Calculated properties

CaGeTe2 in P4/mmm by r2SCAN+rVV10 -> valence-band separation E_v1 − E_v2 0.76 eV
KZn(BH4)Cl2 in P21/m by r2SCAN -> valence-band separation E_v1 − E_v2 0.07 eV